Calculated properties

formula	symmetry	case	theory	remark	result
cubic BAs	F-43m	C at the B position (C_{B}), neutral, 1 unpaired electron, 1e20 defects/cm³	r²SCAN + T-matrix and Boltzmann transport	this method missed its lab check; leaves out scattering by the defect's spin or reorientation; rough, as its electronic state depends on the k-points; sensitive to a small gap between the defect's levels	lattice thermal conductivity κL at room temperature for a boundary mean free path of 20 nm 20.8 W/m·K; lattice thermal conductivity κL at room temperature for a boundary mean free path of 100 nm 63.5 W/m·K; lattice thermal conductivity κL at room temperature for a boundary mean free path of 1000 nm 142 W/m·K
α-Al₂O₃	R-3c	Ga at the Al position (Ga_{Al}), charge -2, Ga relaxed off the site, no free-carrier scattering, averaged over directions	PBEsol (partly with r²SCAN force constants) + T-matrix and Boltzmann transport	the same calculation in r2SCAN missed its lab check on dopants that give free carriers; the defect's scattering is probably a little low; may not be converged in the phonon mesh	κ_lat(300 K) at a defect concentration of 1×10¹⁷ cm⁻³ 36.4 W/m·K; κ_lat(300 K) at a defect concentration of 1×10¹⁸ cm⁻³ 36.2 W/m·K; κph (T = 300 K, n_def = 1 × 10¹⁹ cm⁻³) 34.2 W/m·K; κL at room temperature with 1 × 10²⁰ defects/cm³ 25.0 W/m·K; phonon thermal conductivity at room temperature and a defect density of 1 × 10²¹ cm⁻³ 11.7 W/m·K
diamond (C)	-	substitutional Ag (Ag_{C}), neutral, 3 unpaired electrons, 1e20 defects/cm³	HSE06 (partly with r²SCAN force constants) + T-matrix and Boltzmann transport	the same calculation in r2SCAN missed its lab check; leaves out scattering by the defect's spin or reorientation; from a small supercell, whose images affect the defect strongly	LTC at room temperature with the defect modelled solely by its mass difference ΔM 580 W/m·K; κL (300 K, defect IFC perturbation only) 893 W/m·K
corundum-type Ga₂O₃	-	Si at the Ga position (Si_{Ga}), charge +1, no free-carrier scattering, 1e20 defects/cm³, averaged over directions	PBEsol (partly with r²SCAN force constants) + T-matrix and Boltzmann transport	the same calculation in r2SCAN missed its lab check on dopants that give free carriers	LTC at room temperature with the defect modelled solely by its mass difference ΔM 14.9 W/m·K
monoclinic HfO2	P21/c	vacancy on O's site, threefold O site, charge +2, no free-carrier scattering, averaged over directions	HSE06 (partly with r²SCAN force constants) + T-matrix and Boltzmann transport	the same calculation in r2SCAN missed its lab check on dopants that give free carriers; the defect's scattering is probably a little low; the host's anharmonic force constants fit less well than usual; a lower structure may have been missed; this charge state may not be the stable one	κ_lat(300 K) at a defect concentration of 1×10¹⁷ cm⁻³ 13.1 W/m·K; κ_lat(300 K) at a defect concentration of 1×10¹⁸ cm⁻³ 13.0 W/m·K; κph (T = 300 K, n_def = 1 × 10¹⁹ cm⁻³) 12.7 W/m·K; κL at room temperature with 1 × 10²⁰ defects/cm³ 10.7 W/m·K; phonon thermal conductivity at room temperature and a defect density of 1 × 10²¹ cm⁻³ 5.90 W/m·K
MgO	-	Au at the Mg position (Au_{Mg}), charge +1, 2 unpaired electrons, no free-carrier scattering, 1e20 defects/cm³	HSE06 (partly with r²SCAN force constants) + T-matrix and Boltzmann transport	the same calculation in r2SCAN missed its lab check on dopants that give free carriers; the defect's scattering is probably a little low; leaves out scattering by the defect's spin or reorientation	κL (300 K, defect IFC perturbation only) 50.0 W/m·K
c-BP	-	Cr at the B position (Cr_{B}), neutral, 3 unpaired electrons, 1e20 defects/cm³	PBEsol (partly with r²SCAN force constants) + T-matrix and Boltzmann transport	the same calculation in r2SCAN missed its lab check; leaves out scattering by the defect's spin or reorientation; rough, as its electronic state depends on the k-points; sensitive to a small gap between the defect's levels	LTC at room temperature with the defect modelled solely by its mass difference ΔM 219 W/m·K; κL (300 K, defect IFC perturbation only) 96.3 W/m·K
zinc-blende BN	-	Fe at the B position (Fe_{B}), neutral, 5 unpaired electrons	HSE06 (partly with r²SCAN force constants) + T-matrix and Boltzmann transport	the same calculation in r2SCAN missed its lab check; leaves out scattering by the defect's spin or reorientation	κ_lat(300 K) at a defect concentration of 1×10¹⁷ cm⁻³ 900 W/m·K; κ_lat(300 K) at a defect concentration of 1×10¹⁸ cm⁻³ 866 W/m·K; κph (T = 300 K, n_def = 1 × 10¹⁹ cm⁻³) 709 W/m·K; κL at room temperature with 1 × 10²⁰ defects/cm³ 371 W/m·K; phonon thermal conductivity at room temperature and a defect density of 1 × 10²¹ cm⁻³ 120 W/m·K